Simulation summary

Crystal, Symmetry, System, Method, Remark, Result
cubic Ni3Si, No. 221, "migration of the S interstitial, under 1 bar of S2, as if the solution stayed dilute and no compound formed", PBEsol + harmonic transition-state theory on rescaled r2SCAN geometries and vibrations, "not checked against measurements; the small cell strains the interstitial, raising its energy; the small cell strains the saddle, raising its energy; one hop wasn't confirmed by a DFT saddle, so a barrier may be higher", log10 permeability in atoms/(m·s) at 100 °C -31.2; log10 permeability in atoms/(m·s) at 400 °C -9.4; log10 permeability in atoms/(m·s) at 800 °C 0.6
hexagonal WC, No. 187, "migration of the P interstitial, at rest P takes a site of C and pushes that atom out, in the fastest direction, within the (001) plane, under 1 bar each of PH3 and H2, as if the solution stayed dilute and no compound formed", r2SCAN + harmonic transition-state theory, "not checked against measurements; the small cell strains the interstitial, raising its energy; the small cell strains the saddle, raising its energy; the barrier within one plane is at rougher settings; one saddle of the network is mostly a move of host atoms, with an assumed prefactor; one hop wasn't confirmed by a DFT saddle, so a barrier may be higher", log10 permeability in atoms/(m·s) at 100 °C -88.8; log10 permeability in atoms/(m·s) at 400 °C -39.1; log10 permeability in atoms/(m·s) at 800 °C -16.0
cubic TaC, No. 225, "migration of the Br interstitial, at rest Br takes a site of C and pushes that atom out, under 1 bar each of HBr and H2, as if the solution stayed dilute and no compound formed", PBEsol + harmonic transition-state theory on rescaled r2SCAN geometries and vibrations, "not checked against measurements; the small cell strains the interstitial, raising its energy; the small cell strains the saddle, raising its energy; a lower path may have been missed", log10 permeability in atoms/(m·s) at 100 °C -189.8; log10 permeability in atoms/(m·s) at 400 °C -97.8; log10 permeability in atoms/(m·s) at 800 °C -55.0
cubic HfN, No. 225, "migration of the Cl interstitial, at rest Cl takes a site of N and pushes that atom out, under 1 bar of Cl2, as if the solution stayed dilute and no compound formed", r2SCAN+rVV10 + harmonic transition-state theory on rescaled r2SCAN geometries and vibrations, "not checked against measurements; the small cell strains the interstitial, raising its energy; the small cell strains the saddle, raising its energy", log10 permeability in atoms/(m·s) at 100 °C -109.5; log10 permeability in atoms/(m·s) at 400 °C -53.0; log10 permeability in atoms/(m·s) at 800 °C -26.7
TaN, P-6m2, "P migration by the interstitial mechanism, at rest P takes a site of N and pushes that atom out, in the fastest direction, within the (001) plane, under 1 bar of P2, as if the solution stayed dilute and no compound formed", PBEsol + harmonic transition-state theory on rescaled r2SCAN geometries and vibrations, "not checked against measurements; the small cell strains the interstitial, raising its energy; the small cell strains the saddle, raising its energy; a lower path may have been missed", log10 permeability in atoms/(m·s) at 100 °C -110.8; log10 permeability in atoms/(m·s) at 400 °C -53.5; log10 permeability in atoms/(m·s) at 800 °C -27.1
cubic Pd, No. 225, "migration of the Br interstitial, under 1 bar each of HBr and H2, as if the solution stayed dilute and no compound formed", PBEsol + harmonic transition-state theory on rescaled r2SCAN geometries and vibrations, "not checked against measurements; run without spin, though r2SCAN would give the crystal moments; the small cell strains the interstitial, raising its energy; the small cell strains the saddle, raising its energy; the barrier differs much at the rougher settings that chose the path", log10 permeability in atoms/(m·s) at 100 °C -54.6; log10 permeability in atoms/(m·s) at 400 °C -22.5; log10 permeability in atoms/(m·s) at 800 °C -7.5
trigonal Nb2N, No. 162, "migration of the Cl interstitial, at rest Cl takes a site of N and pushes that atom out, in the fastest direction, within the (001) plane, under 1 bar each of HCl and H2, as if the solution stayed dilute and no compound formed", PBEsol + harmonic transition-state theory on rescaled r2SCAN geometries and vibrations, "not checked against measurements; the lowest interstitial has a host atom off its site, which may take a high barrier to reach; in the undisturbed crystal it would dissolve less, bind to vacancies more strongly and perhaps move faster; the small cell strains the saddle, raising its energy; reaching this path from the most stable site may cost more", log10 permeability in atoms/(m·s) at 100 °C -59.4; log10 permeability in atoms/(m·s) at 400 °C -25.7; log10 permeability in atoms/(m·s) at 800 °C -10.0
tetragonal Nb4N3, No. 139, "migration of the O interstitial, at rest O takes a site of N and pushes that atom out, in the fastest direction, within the (001) plane, under 1 bar each of H2O and H2, as if the solution stayed dilute and no compound formed", r2SCAN+rVV10 + harmonic transition-state theory on rescaled r2SCAN geometries and vibrations, "not checked against measurements; the lowest interstitial has a host atom off its site, which may take a high barrier to reach; in the undisturbed crystal it would dissolve less, bind to vacancies more strongly and perhaps move faster; one saddle of the network is mostly a move of host atoms, with an assumed prefactor; a lower path may have been missed; reaching this path from the most stable site may cost more; beyond the dilute limit, so only a formal value", log10 permeability in atoms/(m·s) at 100 °C -19.0; log10 permeability in atoms/(m·s) at 400 °C -1.4; log10 permeability in atoms/(m·s) at 800 °C 7.0
tetragonal TiAlN2, No. 141, "migration of the I interstitial, at rest I takes a site of N and pushes that atom out, in the fastest direction, within the (001) plane, under 1 bar each of HI and H2, as if the solution stayed dilute and no compound formed", RPBE + harmonic transition-state theory on rescaled r2SCAN geometries and vibrations, "not checked against measurements; the small cell strains the interstitial, raising its energy; the small cell strains the saddle, raising its energy; one saddle of the network is mostly a move of host atoms, with an assumed prefactor; a lower path may have been missed; reaching this path from the most stable site may cost more", log10 permeability in atoms/(m·s) at 100 °C -216.3; log10 permeability in atoms/(m·s) at 400 °C -112.8; log10 permeability in atoms/(m·s) at 800 °C -64.7
cubic Ni3Al, No. 221, "migration of the P interstitial, on the way P takes a site of Ni and pushes that atom out, under 1 bar each of PH3 and H2, as if the solution stayed dilute and no compound formed", RPBE + harmonic transition-state theory on rescaled r2SCAN geometries and vibrations, "not checked against measurements; run without spin, though r2SCAN would give the crystal moments", log10 permeability in atoms/(m·s) at 100 °C -2.9; log10 permeability in atoms/(m·s) at 400 °C 8.7
tetragonal Ru2Al3, No. 139, "migration of the S interstitial, in the fastest direction, within the (001) plane, under 1 bar each of H2S and H2, as if the solution stayed dilute and no compound formed", r2SCAN+rVV10 + harmonic transition-state theory on rescaled r2SCAN geometries and vibrations, not checked against measurements, log10 permeability in atoms/(m·s) at 100 °C -43.9; log10 permeability in atoms/(m·s) at 400 °C -15.8; log10 permeability in atoms/(m·s) at 800 °C -2.7
hexagonal Hf, No. 194, "migration of the F interstitial, in the fastest direction, nearly isotropic, under 1 bar of F2, as if the solution stayed dilute and no compound formed", r2SCAN+rVV10 + harmonic transition-state theory on rescaled r2SCAN geometries and vibrations, "not checked against measurements; beyond the dilute limit, so only a formal value", log10 permeability in atoms/(m·s) at 100 °C 51.5; log10 permeability in atoms/(m·s) at 400 °C 36.6; log10 permeability in atoms/(m·s) at 800 °C 29.8
trigonal Ta2N, No. 162, "migration of the S interstitial, at rest S takes a site of N and pushes that atom out, in the fastest direction, within the (001) plane, under 1 bar each of H2S and H2, as if the solution stayed dilute and no compound formed", RPBE + harmonic transition-state theory on rescaled r2SCAN geometries and vibrations, "not checked against measurements; the lowest interstitial has a host atom off its site, which may take a high barrier to reach; in the undisturbed crystal it would dissolve less, bind to vacancies more strongly and perhaps move faster; one saddle of the network is mostly a move of host atoms, with an assumed prefactor; reaching this path from the most stable site may cost more", log10 permeability in atoms/(m·s) at 100 °C -47.1; log10 permeability in atoms/(m·s) at 400 °C -17.5; log10 permeability in atoms/(m·s) at 800 °C -3.6
hexagonal Zr, No. 194, "migration of the B interstitial, in the fastest direction, within the (001) plane, under 1 bar each of B2H6 and H2, as if the solution stayed dilute and no compound formed", PBEsol + harmonic transition-state theory on rescaled r2SCAN geometries and vibrations, "the same calculation in r2SCAN missed its lab check on diffusivities; beyond the dilute limit, so only a formal value", log10 permeability in atoms/(m·s) at 100 °C 19.5; log10 permeability in atoms/(m·s) at 400 °C 23.4; log10 permeability in atoms/(m·s) at 800 °C 25.3
cubic Mo3Al, No. 223, "migration of the C interstitial, under 1 bar each of CH4 and H2, as if the solution stayed dilute and no compound formed", PBEsol + harmonic transition-state theory on rescaled r2SCAN geometries and vibrations, not checked against measurements, log10 permeability in atoms/(m·s) at 100 °C -27.0; log10 permeability in atoms/(m·s) at 400 °C -2.6; log10 permeability in atoms/(m·s) at 800 °C 9.0
ZrB2, P6/mmm, "O migration by the interstitial mechanism, in the fastest direction, within the (001) plane, under 1 bar of O2, as if the solution stayed dilute and no compound formed", r2SCAN+rVV10 + harmonic transition-state theory on rescaled r2SCAN geometries and vibrations, not checked against measurements, log10 permeability in atoms/(m·s) at 100 °C -13.8; log10 permeability in atoms/(m·s) at 400 °C 0.1; log10 permeability in atoms/(m·s) at 800 °C 6.6
cubic PtAl2, No. 225, "migration of the I interstitial, at rest I takes a site of Pt and pushes that atom out, under 1 bar of I2, as if the solution stayed dilute and no compound formed", RPBE + harmonic transition-state theory on rescaled r2SCAN geometries and vibrations, "not checked against measurements; the lowest interstitial has a host atom off its site, which may take a high barrier to reach; in the undisturbed crystal it would dissolve less, bind to vacancies much more strongly and perhaps move faster", log10 permeability in atoms/(m·s) at 100 °C -46.1; log10 permeability in atoms/(m·s) at 400 °C -17.3; log10 permeability in atoms/(m·s) at 800 °C -4.0
trigonal Ni2Al3, No. 164, "migration of the S interstitial, at rest S takes a site of Ni and pushes that atom out, in the fastest direction, within the (001) plane, under 1 bar each of H2S and H2, as if the solution stayed dilute and no compound formed", PBEsol + harmonic transition-state theory on rescaled r2SCAN geometries and vibrations, "not checked against measurements; the lowest interstitial has a host atom off its site, which may take a high barrier to reach; in the undisturbed crystal it would dissolve less, bind to vacancies more strongly and perhaps move faster; one saddle of the network is mostly a move of host atoms, with an assumed prefactor; reaching this path from the most stable site may cost more", log10 permeability in atoms/(m·s) at 100 °C -5.4; log10 permeability in atoms/(m·s) at 400 °C 6.1; log10 permeability in atoms/(m·s) at 800 °C 11.4
RuAl, Pm-3m, "I migration by the interstitial mechanism, at rest I takes a site of Al and pushes that atom out, under 1 bar of I2, as if the solution stayed dilute and no compound formed", r2SCAN+rVV10 + harmonic transition-state theory on rescaled r2SCAN geometries and vibrations, "not checked against measurements; the lowest interstitial has a host atom off its site, which may take a high barrier to reach; the small cell strains the interstitial, raising its energy; the small cell strains the saddle, raising its energy; reaching this path from the most stable site may cost more", log10 permeability in atoms/(m·s) at 100 °C -116.1; log10 permeability in atoms/(m·s) at 400 °C -56.5; log10 permeability in atoms/(m·s) at 800 °C -28.8
orthorhombic Mo2C, No. 60, "migration of the O interstitial, in the fastest direction, along [001], under 1 bar of O2, as if the solution stayed dilute and no compound formed", r2SCAN+rVV10 + harmonic transition-state theory on rescaled r2SCAN geometries and vibrations, "not checked against measurements; the lowest interstitial has a host atom off its site, which may take a high barrier to reach; in the undisturbed crystal it would dissolve less, bind to vacancies more strongly and perhaps move faster; reaching this path from the most stable site may cost more; beyond the dilute limit, so only a formal value", log10 permeability in atoms/(m·s) at 100 °C 13.1; log10 permeability in atoms/(m·s) at 400 °C 14.9
cubic RhAl, No. 221, "migration of the P interstitial, under 1 bar of P2, as if the solution stayed dilute and no compound formed", r2SCAN+rVV10 + harmonic transition-state theory on rescaled r2SCAN geometries and vibrations, "not checked against measurements; the small cell strains the interstitial, raising its energy; the small cell strains the saddle, raising its energy", log10 permeability in atoms/(m·s) at 100 °C -56.2; log10 permeability in atoms/(m·s) at 400 °C -23.2; log10 permeability in atoms/(m·s) at 800 °C -7.9
VSi2, P6222, "O migration by the interstitial mechanism, in the fastest direction, within the (001) plane, under 1 bar each of H2O and H2, as if the solution stayed dilute and no compound formed", r2SCAN+rVV10 + harmonic transition-state theory on rescaled r2SCAN geometries and vibrations, not checked against measurements; a lower path may have been missed, log10 permeability in atoms/(m·s) at 100 °C -18.4; log10 permeability in atoms/(m·s) at 400 °C -1.4; log10 permeability in atoms/(m·s) at 800 °C 6.7
cubic TiC, No. 225, "migration of the S interstitial, at rest S takes a site of C and pushes that atom out, under 1 bar of S2, as if the solution stayed dilute and no compound formed", r2SCAN+rVV10 + harmonic transition-state theory on rescaled r2SCAN geometries and vibrations, "not checked against measurements; the lowest interstitial has a host atom off its site, which may take a high barrier to reach; in the undisturbed crystal it would dissolve less, bind to vacancies much more strongly and perhaps move faster; a lower path may have been missed; reaching this path from the most stable site may cost more", log10 permeability in atoms/(m·s) at 100 °C -91.0; log10 permeability in atoms/(m·s) at 400 °C -42.6; log10 permeability in atoms/(m·s) at 800 °C -20.2
tetragonal Ta4N3, No. 139, "migration of the H interstitial, no tunneling, in the fastest direction, within the (001) plane, under 1 bar of H2, as if the solution stayed dilute and no compound formed", r2SCAN + harmonic transition-state theory, not checked against measurements, log10 permeability in atoms/(m·s) at 100 °C -20.2; log10 permeability in atoms/(m·s) at 400 °C -2.4; log10 permeability in atoms/(m·s) at 800 °C 5.8